* orthorhombic GaEr3S6 (space group No. 36): r2SCAN meta-GGA electron effective mass along the c axis 0.76 m0, electron effective mass me* along the b direction 0.78 m0, effective mass of electrons along the crystallographic a axis 1.3 m0
* monoclinic CH6N8O5 (space group No. 11): r2SCAN+rVV10 electron effective mass me* along the b direction 18 m0, effective mass of electrons along the crystallographic a axis 18 m0
* triclinic C26H38Ge2N4 (space group No. 2): r2SCAN+rVV10 me* at 4° from [110] 1.0 m0, electron effective mass along [1−10] 2.5 m0
* tetragonal IrTi3Sr4O12 (space group No. 83): r2SCAN meta-GGA conduction-band effective mass parallel to the ab plane 2.9 m0
* K2TbYSe4 (space group P2/m): r2SCAN+rVV10 electron effective mass me* along the b direction 0.47 m0, electron effective mass me* at 2° from a 0.48 m0, me* at 2° from the ab-plane normal 0.73 m0
* orthorhombic SnCaN2 (space group No. 33): r2SCAN meta-GGA effective mass of electrons along the crystallographic a axis 0.28 m0, electron effective mass along the c axis 0.28 m0, electron effective mass me* along the b direction 0.34 m0
* LaPS4 (space group I41/acd): r2SCAN+rVV10 conduction-band effective mass parallel to the ab plane 3.3 m0, electron effective mass along the c axis 4.1 m0
* monoclinic UScMg2N4 (space group No. 10): r2SCAN meta-GGA electron effective mass along [101] 4.6 m0, electron effective mass me* along the b direction 9.9 m0, electron effective mass along [10−1] 15 m0
* CdReO4Br (space group C2/m): r2SCAN meta-GGA electron effective mass me* along the b direction 2.4 m0, electron effective mass along a direction 6° from [001] 6.0 m0, electron eff. mass (6° off the (100) normal) 16 m0
* tetragonal NiCs3H5 (space group No. 127): r2SCAN meta-GGA conduction-band effective mass parallel to the ab plane 0.99 m0, electron effective mass along the c axis 0.70 m0
* monoclinic SnBa5Te6 (space group No. 12): r2SCAN+rVV10 electron effective mass me* at 17° from a 0.40 m0, me* perpendicular to that axis 0.42 m0
* trigonal FeAcN2 (space group No. 152): r2SCAN meta-GGA conduction-band effective mass parallel to the ab plane 2.0 m0, electron effective mass along the c axis 5.2 m0
* monoclinic C8H6MoO3 (space group No. 14): r2SCAN+rVV10 electron effective mass me* along the b direction 15 m0, electron eff. mass (4° off the (100) normal) 18 m0, electron effective mass along a direction 4° from [001] 22 m0
* monoclinic CrI2·2H2O (space group No. 12): r2SCAN+U+rVV10 me* at 2° from [10−1] 1.1 m0, me* at 23° from the ab-plane normal 1.6 m0, electron effective mass me* along the b direction 3.8 m0
* trigonal VHgCl2 (space group No. 164): r2SCAN+U+rVV10 conduction-band effective mass parallel to the ab plane 0.18 m0, electron effective mass along the c axis 2.9 m0
* monoclinic KCsCN2 (space group No. 8): r2SCAN meta-GGA me* at 12° from the ab-plane normal 0.57 m0, electron effective mass me* at 12° from a 0.63 m0, electron effective mass me* along the b direction 0.68 m0
* VN3S2Cl2 (space group P-1): r2SCAN+rVV10 electron effective mass me* at 24° from a 4.4 m0, me* at 12° from [101] 16 m0, electron effective mass at 10° from the normal to the ac plane 27 m0
* jervisite (ScNaSi2O6): r2SCAN meta-GGA electron effective mass along the c axis 2.9 m0, effective electron mass along a* 11 m0, electron effective mass me* along the b direction 17 m0
* monoclinic C12H12CoO6 (space group No. 14): r2SCAN+rVV10 electron effective mass me* at 10° from a 1.5 m0, me* at 10° from the ab-plane normal 14 m0, electron effective mass me* along the b direction 16 m0
* Hf2TiS6 (space group C2/m): r2SCAN+rVV10 electron effective mass me* along the b direction 0.35 m0, electron effective mass me* at 4° from a 2.4 m0, me* at 4° from the ab-plane normal 14 m0
* monoclinic Bi3Mg2Ba2 (space group No. 12): r2SCAN+rVV10 me* at 20° from [101] 0.22 m0, electron effective mass me* along the b direction 0.24 m0, electron effective mass along [10−1] 0.73 m0
* orthorhombic ZrInCuSe2S (space group No. 63): r2SCAN meta-GGA effective mass of electrons along the crystallographic a axis 0.27 m0, electron effective mass along the c axis 0.91 m0, electron effective mass me* along the b direction 1.9 m0
* monoclinic gallium orthovanadate (space group No. 12): r2SCAN meta-GGA electron effective mass me* along the b direction 0.95 m0, effective electron mass along a* 21 m0
* CuInTe2 (space group I-42d): r2SCAN+rVV10 conduction-band effective mass parallel to the ab plane 0.061 m0, electron effective mass along the c axis 0.073 m0 [measured: electron mass 0.16 m_e (density-of-states, from fit to transport data, fit to electrical data), electron mass 0.16 m_e (single crystal, density-of-states, from transport analysis, carrier concentration and mobility)]
* TlPbMnBr5 (space group C2/c): r2SCAN+U+rVV10 electron effective mass me* along the b direction 0.75 m0, me* at 12° from [101] 0.84 m0, me* at 7° from [10−1] 2.1 m0
* monoclinic ZrK2Cl4F2 (space group No. 12): r2SCAN+rVV10 electron effective mass me* along the b direction 1.3 m0, electron effective mass along the c axis 2.2 m0
* tetragonal niobium oxide trichloride (space group No. 113): r2SCAN+rVV10 conduction-band effective mass parallel to the ab plane 14 m0, electron effective mass along the c axis 13 m0
* BiAlO3 (space group I4/mcm): r2SCAN meta-GGA conduction-band effective mass parallel to the ab plane 0.21 m0, electron effective mass along the c axis 0.40 m0
* GaPaSnO6 (space group P-31c): r2SCAN meta-GGA conduction-band effective mass parallel to the ab plane 47 m0, electron effective mass along the c axis 22 m0
* monoclinic CsZn4BO11P2 (space group No. 11): r2SCAN meta-GGA me* at 2° from [101] 0.46 m0, me* perpendicular to that axis 0.50 m0
* rhombohedral Fr2ICl (space group No. 166): r2SCAN+rVV10 conduction-band effective mass parallel to the ab plane 0.35 m0, electron effective mass along the c axis 0.33 m0
* rhombohedral HfSc2MnS6 (space group No. 146): r2SCAN meta-GGA conduction-band effective mass parallel to the ab plane 1.6 m0, electron effective mass along the c axis 3.5 m0